First-principles data

According to PBEsol ΔSCF on HSE06 geometries, an O atom (bonded to 2 Si at 1.62 to 1.64 Å with an angle of 131°; 0.2 Å from the defect's centre; 3.2 Å into the amorphous Si4O5N2 from the interface) at an N vacancy (charge -1; 3.0 Å into the amorphous Si4O5N2 from the interface) in a stack of Si₄O₅N₂-covered Si(001) (remark: atoms' shifts narrowly missed their lab check; one small model of the interface; atoms move off their sites) has an O 1s CLS vs. the same atom with the defect absent of 0.03 eV, a contribution of initial-state effects to the oxygen 1s XPS shift compared with the same atom without the defect of -0.18 eV and a final-state contribution to the O 1s core-level shift relative to the same atom without the defect of 0.21 eV.